formula  case  functional  remark  ⁶⁷Zn quadrupolar coupling constant C_Q [MHz]  η (EFG)
amorphous InGaZnO4  Zn atom (neighbours O at 1.91, 1.96 and 2.02 Å; H at 1.76 Å; nearest metal Ga at 2.93 Å; 1.76 Å from the defect) at an O vacancy holding one H (charge +1; as H on metal; the missing O was bonded to 2 In, 1 Ga and 1 Zn; nearest metals In at 2.0 Å, Zn at 2.1 Å, Ga at 2.2 Å, In at 2.8 Å and Zn at 3.2 Å)  r2SCAN  such values missed their lab check; a learned potential made the glass  -21.2  0.77